First-principles data

Calculations on La2MnVS6 (P21/c) with r2SCAN yield a logarithmic volume derivative of the magnetic moment of 0.31 and a bulk modulus B of 78.0 GPa. Calculations on LiCoAs (P4/nmm) with r2SCAN yield a logarithmic volume derivative of the magnetic moment of 3.07 and a bulk modulus B of 60.8 GPa.